DFT results

α-cristobalite SiO₂(101) with 4.9 single Si-OH groups per nm², reaction O-TaCl4* + AlMe3 → O-TaMeCl3* + AlMe2Cl (ligand swap with a co-reactant; following O-H* + TaCl5 → O-TaCl4* + HCl; the grafted Ta is bonded to one O and one OH of the surface), 1.63 nm² simulation cell
functional: ωB97M-V//r²SCAN+rVV10
remark: not checked against measurements
transition-state energy relative to the adsorbed state: 0.17 eV
transition-state energy relative to the separated reactants: -0.84 eV
reverse barrier height with respect to the products in their adsorbed state: 0.76 eV
maximum uphill energy along the full pathway through desorption, from any state to any later one: 1.42 eV

otherwise H-covered Si(001)-2×1 with rebonded SB steps, reaction GeH3SiH3(g) → GeH3* + SiH3* (dissociative adsorption) at two neighbouring rebonded atoms at a step's foot (bare Si and bare Si), 4.73 nm² cell
functional: RPBE//r²SCAN+rVV10
remark: r2SCAN+rVV10 missed its lab check on barriers
transition-state energy relative to the adsorbed state: 0.28 eV
transition-state energy relative to the separated reactants: 0.34 eV
overall kinetic barrier (largest cumulative energy climb between any state and a later one): 0.34 eV